Simulation summary

- polar orthorhombic (Pca21) Hf$_{0.5}$Zr$_{0.5}$O$_2$ with Sr on 3.12% of the cation sites and compensating vacancies on 1.56% of the O sites, clamped to the polar phase's (111) plane at -3% biaxial strain, in its own lowest orientation, one quasi-random Zr16Hf15SrO63 cell: HSE06 on r2SCAN+rVV10 geometries (remark: not checked against measurements) energy difference from the polar Pca2_1 film, E − E$_{film}$(Pca2_1) -0.3 meV per formula unit
- antipolar orthorhombic (Pbca) Hf0.5Zr0.5O2 with Y on 12.5% of the cation sites and compensating vacancies on 3.12% of the O sites, clamped to the polar phase's (001) plane at +2% biaxial strain, in its own lowest orientation, one quasi-random Hf14Zr14Y4O62 cell: HSE06 on r2SCAN+rVV10 geometries (remark: not checked against measurements) energy difference from the polar Pca2_1 film, E − E$_{film}$(Pca2_1) -10.7 meV per formula unit
- polar orthorhombic (Pca21) HfO$_2$ with Sc on 6.25% of the cation sites and compensating vacancies on 1.56% of the O sites, clamped to the polar phase's (001) plane at -2% biaxial strain, in its own lowest orientation, one quasi-random Hf30Sc2O63 cell: r²SCAN (remark: not checked against measurements) energy difference from the polar Pca2_1 film, E − E$_{film}$(Pca2_1) -24.8 meV per formula unit
- monoclinic (P21/c) HfO2 with Sc on 12.5% of the cation sites and compensating vacancies on 3.12% of the O sites, clamped to the polar phase's (111) plane at +2% biaxial strain, in its own lowest orientation, one quasi-random Hf28Sc4O62 cell: PBEsol (remark: not checked against measurements) energy difference from the polar Pca2_1 film, E − E$_{film}$(Pca2_1) -2.4 meV per formula unit
- monoclinic Hf$_{0.5}$Zr$_{0.5}$O$_2$, space group P21/c, anion-doped with nitrogen (3.12% of anion sites) and containing 1.56% compensating oxygen vacancies, clamped to the polar phase's (001) plane at -2% biaxial strain, in its own lowest orientation, one quasi-random Hf16Zr16O61N2 cell: r²SCAN (remark: not checked against measurements) energy difference from the polar Pca2_1 film, E − E$_{film}$(Pca2_1) -52.6 meV per formula unit
- t-ZrO$_2$:Ga (P42/nmc) with 6.25% Ga on the cation sublattice and 1.56% charge-compensating V_O on the O sublattice, clamped to the polar phase's (001) plane at -3% biaxial strain, in its own lowest orientation, one quasi-random Zr30Ga2O63 cell: r2SCAN+rVV10 (remark: this method missed its lab check) energy difference from the polar Pca2_1 film, E − E$_{film}$(Pca2_1) -40.7 meV per formula unit
- t-HfO$_2$:Nd (P42/nmc) with 6.25% Nd on the cation sublattice and 1.56% charge-compensating V_O on the O sublattice, clamped to the polar phase's (001) plane at -2% biaxial strain, in its own lowest orientation, one quasi-random Hf30Nd2O63 cell: PBEsol (remark: the same calculation in r2SCAN+rVV10 missed its lab check; the tetragonal cell is distorted, and is tetragonal only on average) energy difference from the polar Pca2_1 film, E − E$_{film}$(Pca2_1) 29.1 meV per formula unit
- monoclinic (P21/c) HfO2 with Gd on 6.25% of the cation sites and compensating vacancies on 1.56% of the O sites, clamped to the polar phase's (001) plane at +2% biaxial strain, in its own lowest orientation, one quasi-random Hf30Gd2O63 cell: LDA (remark: not checked against measurements) energy difference from the polar Pca2_1 film, E − E$_{film}$(Pca2_1) -67.6 meV per formula unit
- t-Hf$_{0.5}$Zr$_{0.5}$O$_2$:Mg (P42/nmc) with 6.25% Mg on the cation sublattice and 3.12% charge-compensating V_O on the O sublattice, clamped to the polar phase's (111) plane at -2% biaxial strain, in its own lowest orientation, one quasi-random Hf15Zr15Mg2O62 cell: r²SCAN (remark: the same calculation in r2SCAN+rVV10 missed its lab check; the tetragonal cell is distorted, and is tetragonal only on average) energy difference from the polar Pca2_1 film, E − E$_{film}$(Pca2_1) -12.3 meV per formula unit
- Sn-doped antipolar orthorhombic Pbca HfO$_2$ with 6.25% of the cation sites occupied by Sn, clamped to the polar phase's (001) plane at 0% biaxial strain, in its own lowest orientation, one quasi-random Hf30Sn2O64 cell: PBEsol (remark: not checked against measurements) energy difference from the polar Pca2_1 film, E − E$_{film}$(Pca2_1) -13.9 meV per formula unit
- monoclinic P21/c ZrO$_2$ with 6.25% cation-site Ba doping and 3.12% of O sites vacant for charge compensation, clamped to the polar phase's (001) plane at +2% biaxial strain, in its own lowest orientation, one quasi-random Zr30Ba2O62 cell: r²SCAN (remark: not checked against measurements) energy difference from the polar Pca2_1 film, E − E$_{film}$(Pca2_1) -35.8 meV per formula unit
- t-ZrO$_2$:Sr (P42/nmc) with 6.25% Sr on the cation sublattice and 3.12% charge-compensating V_O on the O sublattice, clamped to the polar phase's (001) plane at 0% biaxial strain, in its own lowest orientation, one quasi-random Zr30Sr2O62 cell: LDA (remark: the same calculation in r2SCAN+rVV10 missed its lab check; the tetragonal cell is distorted, and is tetragonal only on average) energy difference from the polar Pca2_1 film, E − E$_{film}$(Pca2_1) -13.9 meV per formula unit
- titanium-doped ZrO$_2$ in the polar Pca2_1 phase, Ti on 12.5% of cation sites, clamped to the polar phase's (111) plane at 0% biaxial strain, in its own lowest orientation, one quasi-random Zr28Ti4O64 cell: LDA (remark: not checked against measurements) energy difference from the polar Pca2_1 film, E − E$_{film}$(Pca2_1) 0.0 meV per formula unit
- indium-doped ZrO$_2$, antipolar orthorhombic phase (Pbca), 6.25% of cation sites doped, 1.56% of oxygen sites vacant as compensation, clamped to the polar phase's (111) plane at -2% biaxial strain, in its own lowest orientation, one quasi-random Zr30In2O63 cell: HSE06 on r2SCAN+rVV10 geometries (remark: not checked against measurements) energy difference from the polar Pca2_1 film, E − E$_{film}$(Pca2_1) -8.2 meV per formula unit
- Al/Nb co-doped orthorhombic Pbcn HfO$_2$ with 6.25% Al and 6.25% Nb on the cation sites, clamped to the polar phase's (001) plane at -2% biaxial strain, in its own lowest orientation, one quasi-random Hf28Al2Nb2O64 cell: r2SCAN+rVV10 (remark: not checked against measurements) energy difference from the polar Pca2_1 film, E − E$_{film}$(Pca2_1) -6.8 meV per formula unit
- monoclinic HfO$_2$, space group P21/c, anion-doped with nitrogen (3.12% of anion sites) and containing 1.56% compensating oxygen vacancies, clamped to the polar phase's (001) plane at 0% biaxial strain, in its own lowest orientation, Hf32O61N2 cell: r2SCAN+rVV10 (remark: not checked against measurements) energy difference from the polar Pca2_1 film, E − E$_{film}$(Pca2_1) -45.6 meV per formula unit